Simulation summary

[transition-state theory on rev-vdW-DF2//r²SCAN+rVV10] a-SiO2 with a surface OH coverage of 4.1 per nm², HfCl4 adsorbed on a full inhibitor layer of tris(dimethylamino)(methyl)silane (bound by SiMe(NMe2)3 + H* → SiC5H15N2* + C2H7N; 1.4 per nm²), 1.45 nm² supercell (remark: not checked against measurements; one patch of a glass that a learned potential made; the slab has a lower form; with estimated vibrations): Arrhenius activation energy of molecular desorption (250 °C) = 0.57 eV, log10 of the rate constant of molecular desorption in s⁻¹ (150 °C) = 10.4, log10 of the rate constant of molecular desorption in s⁻¹ (250 °C) = 11.7, log10 of the rate constant of molecular desorption in s⁻¹ (350 °C) = 12.6
[transition-state theory on HSE06-D3(BJ)//r²SCAN+rVV10] (0001) surface of β-Si3N4 with 6.0 OH and 6.0 NH groups per square nanometre, bis(acetylacetonato)dioxomolybdenum adsorbed, 1.50 nm² supercell (remark: not checked against measurements; the slab has a lower form): Arrhenius activation energy of molecular desorption (250 °C) = 1.38 eV, log10 of the rate constant of molecular desorption in s⁻¹ (150 °C) = 3.1, log10 of the rate constant of molecular desorption in s⁻¹ (250 °C) = 6.2, log10 of the rate constant of molecular desorption in s⁻¹ (350 °C) = 8.4, log10 of the rate constant of molecular desorption in s⁻¹ (450 °C) = 9.9